Calculations on interstitial Na atom at the Si-type core of the Frank partial of vacancy character in SiC (space group P63mc) (4H polytype, Burgers vector 1/4[0001], line along ⟨11-20⟩, fault plane (0001), lowest core structure found, one defect per 12.3 Å of line) with r²SCAN yield a nearest-neighbour distance of Na in the bulk, charge state +1 of 2.09 angstrom and a Löwdin atomic charge on Na in the bulk (q = +1) of 0.82 e.
With r²SCAN, we obtain for PtCoO2 (space group R-3m) (delafossite structure, in shear on (0001) along [01-10], other stresses relaxed) a strain normal to the shear plane at 1.4% shear strain of 0.0 %, a strain normal to the shear plane at 3.5% shear strain of 0.0 %, a strain normal to the shear plane at 7% shear strain of -0.2 %, a strain normal to the shear plane at 10.5% shear strain of -0.3 %, a strain normal to the shear plane at 14% shear strain of -0.6 % and a strain normal to the shear plane at 17.5% shear strain of -0.8 %.